Formula	Space group	Case	Functional	Remark	Result
LiScAs$_2$O$_7$	C2	substitutional N impurity at the O site (N$_\text{O}$) (site 1 of 4), 1 in 21	HSE	doubtful	computed widest band gap in the vicinity of the Fermi level 2.959 eV
ordered In$_{0.8}$Al$_{0.2}$P$_{0.8}$As$_{0.2}$	Imm2	substitutional Sn impurity at the In site (Sn$_\text{In}$) (site 3 of 4), 1 in 12	HLE16	-	computed widest band gap in the vicinity of the Fermi level 1.009 eV; computed highest occupied to lowest unoccupied eigenvalue gap 0.000 eV
ordered Cd$_{0.25}$Zn$_{0.75}$Se$_{0.75}$Te$_{0.25}$	R3m	substitutional In impurity at the Cd site (In$_\text{Cd}$), 1 in 4	DFT-LDA	-	computed widest band gap in the vicinity of the Fermi level 0.378 eV; computed highest occupied to lowest unoccupied eigenvalue gap 0.000 eV
RbNbCl$_6$	R-3m	substitutional Cs impurity at the Rb site (Cs$_\text{Rb}$), 25% Cs	MS-B86bl	-	computed widest band gap in the vicinity of the Fermi level 2.438 eV; computed highest occupied to lowest unoccupied eigenvalue gap 2.438 eV
beta-dialuminium titanium pentaoxide	-	-	HLE17	-	computed widest band gap in the vicinity of the Fermi level 3.146 eV; computed highest occupied to lowest unoccupied eigenvalue gap 3.146 eV
Hg$_3$STe$_2$	I-4m2	-	PBE0	-	computed widest band gap in the vicinity of the Fermi level 0.859 eV; computed highest occupied to lowest unoccupied eigenvalue gap 0.859 eV
BaSn2Te3	Pmc21	neutral Ba vacancy, 24-atom cell	HSE	-	computed widest band gap in the vicinity of the Fermi level 0.669 eV
strontium tungsten oxide	C2/c	-	AM05	-	computed widest band gap in the vicinity of the Fermi level 4.524 eV; computed highest occupied to lowest unoccupied eigenvalue gap 4.524 eV